Calculated properties

* the gas-phase dissociative electron attachment e⁻ + RuCpMe(CO)2 → RuCp(CO)2⁻ + CH3: ωB97M-V//ωB97X-D3(BJ) (remark: not checked against measurements) thermochemical threshold at 0 K 0.61 eV
* MoOCl2 adsorbed on Si-terminated tetragonal MoSi2(112) precovered with 12.1 O per nm², 1.24 nm² cell: rev-vdW-DF2 (remark: the surface itself rearranges; the layer rearranges into a higher form than its reference, and a lower one may exist; an adsorbed state may be short-lived; the layer has a lower arrangement that the search missed; may include a further rebuilding of the surface) minimum adsorbate–surface Mo–Si distance 2.48 Å, nearest-neighbor distance from adsorbate Mo to surface Mo 3.12 Å, minimum adsorbate–surface Cl–Si distance 2.21 Å, minimum adsorbate–surface O–Si distance 1.69 Å, minimum adsorbate–surface O–Mo distance 2.20 Å, r_max(Mo–Cl), adsorbate-internal bonds 2.54 Å
* free-standing (100) film of 6 cation layers cut from body-centred tetragonal (P42/mnm) GaN, indices based on a 5.5 × 5.5 × 3.2 Å unit cell, 2×1 supercell, coverage of 2 H2O per 35 Å² on each side: one-shot HSE06 on r2SCAN+rVV10 orbitals and geometries (remark: not checked against measurements; sensitive to the arrangement of H; the k-mesh can miss a band edge) ionization energy averaged over both surfaces 5.25 eV, mean of the top- and bottom-surface EAs 2.01 eV, calculated energy band gap (counting any surface states) 3.25 eV
* CHCHCHC adsorbed on C54-TiSi2(111) with Si termination: RPBE//rev-vdW-DF2 (remark: the same calculation in rev-vdW-DF2 missed its lab check; the surface itself rearranges) formation energy relative to CH4(g) and H2(g) 5.98 eV
* model native oxide of Cu: Cu2O(100), bridging OH coverage 5.6 per nm², HfCl4 adsorbed on a full inhibitor layer of aniline (bound by aniline + OH* → C6H6N* + H2O; 4.2 per nm²), less one molecule per cell,, in-plane cell area 1.43 nm²: transition-state theory on rev-vdW-DF2//r2SCAN+rVV10 (remark: not checked against measurements; with estimated vibrations) Arrhenius activation energy of molecular desorption at 250 °C 0.96 eV, log10(k_des/s⁻¹) for molecular desorption at 150 °C 5.7, log10(k_des/s⁻¹) for molecular desorption at 250 °C 7.9, log10(k_des/s⁻¹) for molecular desorption at 350 °C 9.4
* low-density amorphous InGaZnO4 (5.53 g/cm³), O atom (of a hydroxyl; neighbours Ga at 2.12 Å (which has 5 O), In at 2.23 Å (6 O), In at 2.27 Å (5 O); H at 0.964 Å; 0.96 Å from the defect) at interstitial H (charge +1; as a hydroxyl; nearest metals In at 2.6 Å, Ga at 2.6 Å, In at 3.0 Å, Ga at 3.0 Å and Zn at 3.5 Å): DFT (r2SCAN) (remark: such values missed their lab check; a learned potential made the glass; includes a lasting rearrangement of the glass) ¹⁷O quadrupolar coupling constant C_Q -6.91 MHz, quadrupolar asymmetry parameter ηQ 0.33
* polar orthorhombic (Pca21) Hf0.5Zr0.5O2 with Zn on 3.12% of the cation sites and compensating vacancies on 1.56% of the O sites, cell and ions relaxed to zero stress, single Zr16Hf15ZnO63 SQS cell: hybrid DFT (HSE06) one third of the trace of the static dielectric tensor at fixed strain 22.8, static dielectric tensor component ε11 at fixed strain, with 1 along the long axis a 19.6, static relative permittivity εr along the b axis at constant strain 24.2, ε33^S (static, polar axis c) 24.5
* InP:C (F-43m, N_C = 6.1×10²⁰ cm⁻³, 3.12% of In sites), periodic array of neutral dopants, at the undoped r2SCAN+rVV10 lattice, site symmetry 3m, no spin-orbit coupling: DFT (r2SCAN) (remark: not checked against measurements; another form is close in energy, and other methods may prefer it) calculated mean energy of the majority-spin in-gap impurity band above the valence band maximum 0.26 eV, calculated onset of the in-gap majority-spin impurity band (VBM set to zero) 0.19 eV, calculated energy above Ev of the top of the majority-spin impurity band in the band gap 0.34 eV, occupation of the spin-up (majority) impurity band in the bandgap 100 %, C contribution to the majority-spin impurity band in the band gap 25 %, percentage of the dopant-induced majority-spin band in the gap residing on the atoms next to carbon 19 %
* SiH3I* → SiH2I* + H* on Si/Ti-terminated Ti5Si3(0001): rev-vdW-DF2 (remark: not checked against measurements; the program warned about an electronic state; an adsorbate has partly split) reaction energy with each species adsorbed separately -1.11 eV
* GaF3(01-12) with a single GaF3 unit added, reaction GaCl* + 2 F* → GaF2Cl(g) at the added Ga atom (originally bonded to 6 F), 2.01 nm² slab cell: HSE06-D3(BJ)//r2SCAN+rVV10 (remark: not checked against measurements) energy cost of releasing the etch product from the surface into the gas phase 2.43 eV
* gaseous RuO(OH)2⁺, doublet, cation of: dihydroxooxoruthenium: r2SCAN-D4//ωB97X-D3(BJ) electronic spin-state splitting E_quartet − E_doublet 0.15 eV
* CH2CHOH on Ir(111): rev-vdW-DF2 (remark: this method missed its lab check) adsorption energy E_ads (negative = bound) -1.53 eV, formation energy E_f with respect to gaseous CH4, H2O and H2 1.43 eV